| Compound | Space group | Functional | m_e* [m_0] |
|---|---|---|---|
| MgSc2SiO6 | R-3 | r2SCAN meta-GGA | 1.89 |